Formula & Case & Theory & Remark & q for all EF within the Ge band gap [e] \\
\hline
oxygen vacancy near the interface of germanium (111) with GeO2 & a-GeO2 side, 2.3 Å from interface 1, site with 2 Ge nearest neighbors & r²SCAN & one site in one model; shallow levels aren't counted & 0.00 \\